Calculated properties

HSEsol predicts that Pb substituting for Sb in LaYSbTe in R3m (1 in 7) has a DOS within ~0.4 eV of E_F of 0.347 states/eV per atom.

vdW-DF-cx gives Pt6Cu8SnPb in P-1 (remark: doubtful: it includes the strain energy of another functional's geometry) an E_mix (ref. Pt3Cu4Sn and Pt3Cu4Pb, both C2/m) of 1.189 meV/atom.

DFT (PBEsol) predicts that In2GaAl2As5 in C2 (remark: without LO-TO splitting) has an ω_max(Γ) of 345 1/cm.

r2SCAN meta-GGA predicts that a neutral vacancy on the Rh sublattice (4-fold site) in Rh5NiS8 in I-4m2 (supercell size: 28 atoms) has an average nearest-neighbor outward relaxation at the defect site of -0.007 Å and a maximum host-atom displacement of 0.063 Å.

r²SCAN+D4 predicts that S substituting for N (site 2 of 5) in CsSrN9 in C2/c (1 in 36) has a net spin magnetic moment per cell of 1 μ_B and a maximum atom-resolved spin moment of 0.214 μ_B.

PET-MAD-S 1.6 (machine-learned potential) gives the (010) surface of LiTlZnSe2 in C2/m (4.1 Å film) a surface energy per unit area of 0.33 J/m2.

HSE06 hybrid DFT predicts that the (100) surface of Mg2ScSn3 in Cmmm (6.7 Å film) (remark: doubtful: it includes the strain energy of another functional's geometry) has a surface energy per unit area of 0.71 J/m2.

DFT-LDA predicts that Ca substituting for La in LaCuO3 in R-3c (1 in 8) has a DOS within ~0.4 eV of E_F of 0.245 states/eV per atom.

HSE06 hybrid DFT gives the (110) surface of Mn4Co3Ni in P4/mmm (10.0 Å film) a work function of 4.10 eV.

HSE06 hybrid DFT gives Na4C4P3N in Fmm2 a cell volume per atom of 22.5 Å^3/atom.

r2SCAN meta-GGA predicts that In on the Y site in YZrN2 in P4/mmm (1 in every 8 substituted) has a DOS within ~0.4 eV of E_F of 0.217 states/eV per atom.

HSE06 hybrid DFT predicts that the (110) surface of PtNiSb4 in P2/m (t_film = 9.5 Å) has a theoretical electronic band gap of 0.00 eV.

DFT (PBEsol) gives the (001) surface of Cu2ZrTe3 in C2/m (t_film = 14.3 Å) a DOS within ~0.2 eV of E_F of 0.103 states/eV per atom.

DFT (PBEsol) gives a film with its surfaces parallel to the (11-20) planes of HfTe (approximately 7 Å thick) an electron affinity (EA) of 3.68 eV.

r2SCAN meta-GGA predicts that a neutral vacancy on the Mn sublattice (site 2 of 2) in CrMn3S6 in R-3 (supercell size: 30 atoms) has a DOS within ~0.4 eV of E_F of 0.402 states/eV per atom, a spin polarization ratio near the Fermi energy of 49.88 %, a net spin magnetic moment per cell of 19.93 μ_B and a maximum atom-resolved spin moment of 3.498 μ_B.

DFT-LDA gives Ta substituting for Zn in wurtzite ZnTe in P63mc (1 in 18) (remark: doubtful: it includes the strain energy of another functional's geometry) a ΔE_sub of 3.73 eV.